DFT results

HfWO4 (space group Cmmm), (010) surface, 3.5 Å film; DFT-PBEsol; surface energy per unit area: 1.22 J/m^2
Cd₂Sn₃O₈ (space group C2/m), (100) slab, 10.6 Å thick; MACE-MPA-0 (machine-learned potential); surface energy per unit area: 0.56 J/m^2
AlIn (space group P4/mmm), (101) slab, 12.9 Å thick; DFT (LDA) (remark: doubtful: it includes the strain energy of another functional's geometry); surface energy per unit area: 0.62 J/m^2
RhAuPb₄ (space group I422), (100) slab, 10.4 Å thick; DFT-PBEsol; surface energy per unit area: 0.53 J/m^2
C54 titanium disilicide (space group Fddd), (001) slab, 4.3 Å thick; WC (remark: doubtful: it includes the strain energy of another functional's geometry); surface energy per unit area: 2.00 J/m^2
Ge (germanium) (space group P6₃/mmc), (101̄0) slab, 10.3 Å thick; vdW-DF2 (remark: doubtful: it includes the strain energy of another functional's geometry); surface energy per unit area: 0.02 J/m^2; vs measured: Ge (Fd-3m): surface energy 1.06 J/m² ({111} implied)
α-PbF2 (space group Pnma), (001) surface, 15.3 Å film; DFT-PBEsol; surface energy per unit area: 0.20 J/m^2
Ga3P2As (space group Imm2), (010) surface, 5.8 Å film; DFT-PBEsol; surface energy per unit area: 0.91 J/m^2
corundum-type rhodium(III) oxide, (0001) slab, 4.6 Å thick; DFT-r2SCAN (remark: doubtful: it includes the strain energy of another functional's geometry); surface energy per unit area: 1.47 J/m^2
ScAlN₂ (space group R3̄m), (112̄0) slab, 6.1 Å thick; DFT-PBE; surface energy per unit area: 2.33 J/m^2
CdZn₂S₂Se (space group I4̄m2), (100) slab, 5.9 Å thick; DFT-PBEsol; surface energy per unit area: 0.49 J/m^2
FeSbO4 (space group I41md), (110) surface, 9.4 Å film; CHGNet 0.3.0 (machine-learned potential); surface energy per unit area: 0.82 J/m^2
MnTe (manganese telluride) (space group P6₃/mmc), (112̄0) slab, 4.0 Å thick; SevenNet-0 (machine-learned potential); surface energy per unit area: 0.15 J/m^2
Cu (space group Fm-3m), (110) surface, 8.8 Å film; EAM (force field); surface energy per unit area: 1.48 J/m^2; vs measured: Cu (Fm-3m): mean surface energy 1.72 J/m² (solid at melting point)
TaNbAsP (space group Imm2), (010) surface, 6.8 Å film; DFT (LDA) (remark: doubtful: it includes the strain energy of another functional's geometry); surface energy per unit area: 2.81 J/m^2
TiMoC₂ (space group R3̄m), (112̄0) slab, 4.5 Å thick; SevenNet-0 (machine-learned potential); surface energy per unit area: 2.99 J/m^2
D019 MoCo3 (space group P63/mmc), (10-10) surface, 8.8 Å film; RPBE (remark: doubtful: it includes the strain energy of another functional's geometry); surface energy per unit area: 2.79 J/m^2
MoIr (space group R3̄m), (101̄0) slab, 4.7 Å thick; r²SCAN+rVV10 (remark: doubtful: it includes the strain energy of another functional's geometry); surface energy per unit area: 3.10 J/m^2
fcc Ir (space group Fm-3m), (001) surface, 5.8 Å film; DFT (LDA) (remark: doubtful: it includes the strain energy of another functional's geometry); surface energy per unit area: 3.84 J/m^2
WMo (space group Cmmm), (010) surface, 8.9 Å film; rev-vdW-DF2; surface energy per unit area: 3.34 J/m^2
ZrOSe (space group P2₁3), (001) slab, 11.6 Å thick; DFT-PBE (remark: doubtful: it includes the strain energy of another functional's geometry); surface energy per unit area: 1.20 J/m^2
AgCu₃O₂ (space group R3̄m), (0001) slab, 9.4 Å thick; PW91+U (remark: doubtful: it includes the strain energy of another functional's geometry); surface energy per unit area: 0.31 J/m^2
RhAl₃ (space group P4/mmm), (110) slab, 8.1 Å thick; MACE-MPA-0 (machine-learned potential); surface energy per unit area: 1.27 J/m^2
InAlPAs (space group R3m), (112̄0) slab, 4.1 Å thick; PET-OMat-S (machine-learned potential); surface energy per unit area: 0.45 J/m^2